At the r²SCAN+rVV10 level, the reaction Cl* + H* → HCl(g) (recombinative desorption) at neighbouring atoms of two dimers in one row (Si-Cl and Si-H) on otherwise H-covered Si(001)-2×1, calculated in a cell of four dimers (lateral cell area of 1.18 nm²) (remark: the saddle may be that of another motion) shows a zero-point energy difference between transition state and initial state of -0.05 eV.

At the r²SCAN+rVV10 level, the reaction O-H* + B2H6 → O-B2H5* + H2 (first ligand exchange) on α-cristobalite SiO2(101) with 4.9 single Si-OH groups per nm² (lateral cell area of 1.63 nm²) (remark: other bonds change too) shows a ΔE_ZPE of the intrinsic activation barrier (adsorbed state → TS) of -0.02 eV, a zero-point energy correction to the transition-state energy relative to the separated reactants of 0.02 eV and a zero-point correction to ΔE_rxn, from the separated reactants to the separated products of -0.25 eV.